La3RuIn (P2_1/m, no. 11)
functional: r2SCAN meta-GGA
color coordinate L*: 80
a* value: -2
CIELAB b*: 3
chroma in the CIE L*a*b* colour space: 3

K2Mn(SO4)F3 (P2_1/c, no. 14)
functional: r2SCAN+U shifted to the HSE06 gap
lowest photon energy with direct absorption coefficient α_dir ≥ 1 μm⁻¹: 4.46 eV
computed energy difference ΔE (absorption onset minus band gap): 0.93 eV
lowest photon energy with direct absorption coefficient α_dir ≥ 10 μm⁻¹: 4.67 eV
linear absorption coefficient (direct transitions, 589 nm): 0.00 per μm
ideal solar conversion efficiency of a 0.5 micron thick PV cell without phonon-assisted absorption: 0.2 %